Calculated properties

PBEsol gives Na2MgZrSe4 [P2/m] a unit-cell parameter a of 6.768 Å, a b-axis length of 3.901 Å, a c-axis length of 7.227 Å, a ρ_calc of 4.372 g/cm3, a mean nearest-neighbor separation of 2.755 Å and a cell angle beta (conventional cell) of 108.1 °.
WC gives a titanium-on-lanthanum substitution (Ti_La) in rhombohedral perovskite lanthanum aluminium oxide (1 of 8 replaced) a total spin magnetic moment of the cell of 1 μB and a maximum local spin moment of 0.923 μB.
LDA predicts that cobalt monosilicide (CoSi) [No. 12] (remark: doubtful: it includes the strain energy of another functional's geometry) has an E_f of -0.61 eV per atom. As measured, CoSi (P213) has a formation enthalpy of -100 kJ/mol (298 K).
LDA gives CaZn2Sn2 [P4/nmm] a density of states within about 0.4 eV of the Fermi energy of 0.238 states/eV per atom.
PBEsol gives a slab model of the (10-11) surface of SrZn2 (approximately 14 Å thick) a unit-cell parameter a of 4.463 Å, a b-axis length of 11.41 Å, a mean nearest-neighbor separation of 2.782 Å and a height difference Δz between the highest and lowest atoms of 11.77 Å.
HSE06 predicts that the neutral nitrogen interstitial (N_i) in CoPtNi2 [No. 119] (32-atom simulation cell) (remark: doubtful: the cells may be in different spin or electronic states, so their differences needn't come from the stated change) has a total spin magnetic moment of the cell of 31.41 μB and a maximum local spin moment of 2.353 μB.
PBEsol gives a lead-on-tin substitution (Pb_Sn) in Sr5Pd2Sn [No. 69] (1 of 4 replaced) a density of states within about 0.4 eV of the Fermi energy of 0.561 states/eV per atom.
N12 predicts that Cu2AlFeS4 [I-4] has a magnetic moment per atom of 0.52 μ_B/atom.